TASK run on interstitial H near the interface of orthorhombic HfO2(100) on amorphous SiO2, 0.8 Å into the amorphous SiO2 from interface 2, bonded to 1 O at charge +1, bonded to 2 Hf at charge -1 (remark: one site in one model; a metastable level in HSE06; the H stays a proton, with its electrons on the stack's own atoms; its depth differs with its charge; the same calculation in HSE06 missed its lab check) finished: (0/-1) charge transition level above the VBM of orthorhombic HfO₂ = 2.16 eV